Simulation summary

r²SCAN+rVV10 run on TaRuAl [No. 189] finished: formation energy = -0.5 eV per atom
DD-PBE0 run on LuGaTe3 [Cmc21] finished: calculated Eg^dir = 0.982 eV
HSE06 run on Ta₃C₂Si [No. 194] finished: calculated Eg = 0.0 eV
PBEsol run on Zn₄STe₃ [No. 160] finished: minimum optical phonon frequency ω_min at the Γ point (imaginary modes negative) = 34.58 cm-1